formula, space group, method, result
titanium chloride TiCl2, #7, r2SCAN+U+rVV10, electron mass (along c) 1.8 m_e; electron mass (along b) 6.7 m_e; electron mass (normal to the bc plane) 18 m_e
La3N2Br3, #63, r2SCAN+rVV10, electron mass (along a) 0.54 m_e; electron mass (along b) 2.0 m_e; electron mass (along c) 4.2 m_e
strontium vanadium oxide Sr2V3O8, #12, r2SCAN+U, electron mass (at 7° from c) 1.8 m_e; electron mass (along b) 2.5 m_e; electron mass (at 7° from the normal to the bc plane) 7.0 m_e
palladium tin selenide PdSnSe4, #12, r2SCAN+rVV10, electron mass (along b) 0.36 m_e; electron mass (at 14° from a) 0.41 m_e; electron mass (at 14° from the normal to the ab plane) 1.9 m_e
Ba3Fe10SnO20, C2/m, r2SCAN+U, electron mass (at 2° from c) 15 m_e
MgMn3O13P3, #11, r2SCAN+U, electron mass (along b) 0.42 m_e
Ca3AlN3, P63/m, DFT (r2SCAN), electron mass (in the ab plane) 0.25 m_e; electron mass (along c) 0.37 m_e
sodium lead protactinium chloride Na2PbPaCl8, #10, r2SCAN+rVV10, electron mass (at 18° from the normal to the ab plane) 30 m_e; electron mass (along b) 35 m_e
K2NF7, #2, DFT (r2SCAN), electron mass (at 4° from the normal to the ac plane) 41 m_e
Bi4SiTe7, #164, r2SCAN+rVV10, electron mass (in the ab plane) 0.26 m_e; electron mass (along c) 1.2 m_e
Li2Na3SbO5, #12, DFT (r2SCAN), electron mass (at 8° from c) 0.40 m_e; electron mass (along b) 0.43 m_e; electron mass (at 8° from the normal to the bc plane) 0.48 m_e
copper molybdenum telluride Cu2MoTe4, #121, r2SCAN+rVV10, electron mass (in the ab plane) 1.0 m_e; electron mass (along c) 1.4 m_e
C26H30O19, C2, r2SCAN+rVV10, electron mass (along a) 18 m_e
rubidium erbium tin telluride RbErSnTe3, #11, r2SCAN+rVV10, electron mass (along b) 0.14 m_e; electron mass (at 3° from a) 1.0 m_e; electron mass (at 3° from the normal to the ab plane) 5.0 m_e
TaSeO5, #1, DFT (r2SCAN), electron mass (at 20° from a) 0.67 m_e; electron mass (at 4° from [1−11]) 1.7 m_e; electron mass (at 6° from [111]) 3.4 m_e
praseodymium bismuth oxide Pr3BiO7, #63, DFT (r2SCAN), electron mass (along b) 0.66 m_e; electron mass (along a) 0.74 m_e; electron mass (along c) 0.81 m_e